{"formula": "diamond-cubic germanium", "sg": "#227", "case": "oxygen in an interstitial position, at the measured lattice, charge 0, C1 but nearly C2 symmetry", "xc": "DFT (r2SCAN)", "O–Ge separation averaged over 2 neighbours of the defect's oxygen atom (64-site supercell, single-k-point sampling) [angstrom]": 1.775, "net μ_spin [μ_B]": 0}